Calculated properties

When Al2S3 (aluminium sulfide) [C2/m] (-2% biaxial strain parallel to (001)) is calculated with HSE06+D3(BJ), the calculated band-gap energy is 3.26 eV. As measured, unstrained Al2S3 (P61) has a band gap of 4.1 eV.

When Mg2CdSe2Te [Cmc21] is calculated with r2SCAN, the calculated band-gap energy is 2.46 eV.

We ran DD-RSH-CAM on Mg2Zn3S4Se [Imm2] and found that its calculated band-gap energy is 4.07 eV.

When delafossite AgInO2 [R-3m] (+1.6% biaxial strain in the (11-20) plane, other dimensions held) is calculated with HSE06, the calculated band-gap energy is 1.52 eV. As measured, unstrained AgInO2 (R-3m) has a band gap of 2.0 eV.